DFT results

* clean Cu(111) vs. amorphous SiO$_2$ with 4.1 OH/nm², initial uptake of tetrakis(dimethylamido)zirconium after the inhibitor bis(dimethylamino)dimethylsilane (100 Pa; a full layer wherever it stays), p$_{precursor}$ = 10 Pa: transition-state theory on rev-vdW-DF2//r²SCAN+rVV10 (no better than guessing on published processes) (remark: this method missed its lab check on sticking probabilities; first steps on ideal surfaces, not a film's selectivity; one patch of a glass that a learned potential made; the slab has a lower form; this approach missed its lab check on selectivity; uptake on Cu(111) may be too high; uptake on SiO2 may be too high) log10(R_Cu(111)/R_SiO$_2$) for uptake at 150 °C 10.6, log10(R_Cu(111)/R_SiO$_2$) for uptake at 250 °C 9.3